First-principles data

Within DFT-r2SCAN, α-titanium aluminum carbide 312 (uniaxially strained by -1.5% along [0001]) is found to have a density of states within about 0.4 eV of the Fermi level of 0.281 states/eV per atom.